Task: estimate the PBE0@PBE result for ordered Zr<sub>0.5</sub>Hf<sub>0.5</sub>O<sub>2</sub> (space group P2<sub>1</sub>/c).
Answer: theoretical bandgap energy 6.4 eV

Q: What does HSE06 hybrid DFT give for tetragonal HfO<sub>2</sub>?
A: The theoretical bandgap energy is 6.3 eV.
As measured, HfO2 (amorphous) has a band gap of 5.7 eV (electron energy loss spectroscopy).

Q: What does HSE06@PBE give for Li<sub>4</sub>AsH (space group I4<sub>1</sub>/a) (under uniaxial strain of -2.25% in the [001] direction, other dimensions fixed)?
A: The theoretical bandgap energy is 1.5 eV.

Q: What does HSEsol give for Sr<sub>2</sub>NaSiBr (space group P4mm) (cell parameters taken from NaSr<sub>2</sub>SiI)?
A: The theoretical bandgap energy is 0.0 eV.

Q: What does DFT-LDA give for Zn3S2Se (space group P3m1) (-1.2% biaxial strain in the (11-20) plane)?
A: The theoretical bandgap energy is 1.2 eV.

Q: What does DFT-LDA give for Sb<sub>3</sub>AgSn (space group Cm)?
A: The theoretical bandgap energy is 0.0 eV.

Q: What does GGA-PBEsol give for Zr2TiO6 (space group P-3m1)?
A: The theoretical bandgap energy is 1.8 eV.

Task: estimate the GGA-PBE result for Ag2GaAlO4 (space group P-6m2).
Answer: theoretical bandgap energy 0.9 eV

Task: estimate the PBE0 result for TiHf3O8 (space group C2/m).
Answer: theoretical bandgap energy 4.8 eV

Q: What does HSE06 hybrid DFT give for ScInGaN3 (space group P-3m1)?
A: The theoretical bandgap energy is 2.1 eV.

Task: estimate the r2SCAN meta-GGA result for AlN (space group F-43m) (+1.6% biaxial strain in the (001) plane, other dimensions held).
Answer: theoretical bandgap energy 3.8 eV
In the lab, unstrained AlN (zinc blende, F-43m) shows a band gap of 5.34 eV (indirect).

Task: estimate the HSE06@PBE result for SnGeO4 (space group Cmmm) (+1.6% uniaxial strain along [100]).
Answer: theoretical bandgap energy 2.2 eV

Q: What does PW91 give for Al<sub>2</sub>RhRu (space group P4/mmm) (+1% strain applied along the [110] axis)?
A: The theoretical bandgap energy is 0.0 eV.

Task: estimate the SCAN result for TiSi<sub>2</sub>O<sub>6</sub> (space group C222) (at p = 4 GPa).
Answer: theoretical bandgap energy 4.8 eV

Q: What does r²SCAN+rVV10 give for a two-dimensional (2D) nanosheet of MgCl<sub>2</sub>?
A: The theoretical bandgap energy is 7.0 eV.

Q: What does GGA-PBE give for Sr2TiSnO6 (space group Fm-3m)?
A: The theoretical bandgap energy is 3.1 eV.